DFT results

With SevenNet-0 (machine-learned potential), we obtain for the (11$\bar{2}$0) facet of Na$_2$P$_2$Th (P$\bar{3}$m1) (10.9 Å thick film) a surface energy of 0.84 J/m².
With GGA-PBEsol, we obtain for the (001) surface of NbAu2 (I4/mmm) (6.0 Å film) a surface energy of 1.34 J/m².
With GGA-PBEsol, we obtain for the (100) facet of CaSc$_2$Zn$_9$ (C2/m) (8.5 Å thick film) a surface energy of 1.31 J/m².
With SevenNet-0 (machine-learned potential), we obtain for the (110) facet of CdS$_3$Zn$_2$ (Cmc2$_1$) (5.8 Å thick film) a surface energy of 0.40 J/m².
Calculations on the (110) facet of HgS$_3$Zn$_2$ (P2$_1$) (7.6 Å thick film) with r²SCAN yield a surface energy of 0.36 J/m².
With GGA-PBEsol, we obtain for the (110) facet of L10 CoNi (P4/mmm) (6.9 Å thick film) a surface energy of 2.76 J/m².
Calculations on the (11$\bar{2}$0) facet of Au$_2$Ba$_5$Sr$_2$ (P$\bar{3}$m1) (8.9 Å thick film) with r2SCAN+D3(BJ)-ATM+SOC (remark: doubtful: it includes the strain energy of another functional's geometry) yield a surface energy of 0.46 J/m².
Calculations on the (010) facet of CuO$_4$U (P2$_1$/c) (9.9 Å thick film) with MACE-MPA-0 (machine-learned potential) yield a surface energy of 0.75 J/m².
With MEAM (force field), we obtain for the (010) facet of CoFe$_2$Mn$_3$ (Cmm2) (5.9 Å thick film) a surface energy of 1.91 J/m².
With GGA-PBEsol, we obtain for the (11$\bar{2}$0) facet of PRbZn (P6$_3$/mmc) (6.1 Å thick film) a surface energy of 0.51 J/m².
Calculations on the (110) surface of Y3PdAg2 (P4/mmm) (7.5 Å film) with r2SCAN+SOC yield a surface energy of 1.09 J/m².
With SevenNet-0 (machine-learned potential), we obtain for the (010) surface of Ta3V2Mo3 (Immm) (6.7 Å film) a surface energy of 2.66 J/m².
Calculations on the (101) facet of Rh$_3$Si (I4/mcm) (4.3 Å thick film) with r²SCAN yield a surface energy of 2.12 J/m².
With PBEsol+SOC, we obtain for the (10-11) surface of UHg2 (P6/mmm) (9.8 Å film) a surface energy of 1.07 J/m².
With HISS, we obtain for the (100) facet of AgAu$_3$ (I4/mmm) (8.1 Å thick film) (remark: doubtful: it includes the strain energy of another functional's geometry) a surface energy of 1.00 J/m².
Calculations on the (010) facet of I$_5$InTl$_4$ (Immm) (6.9 Å thick film) with GGA-PBEsol yield a surface energy of 0.08 J/m².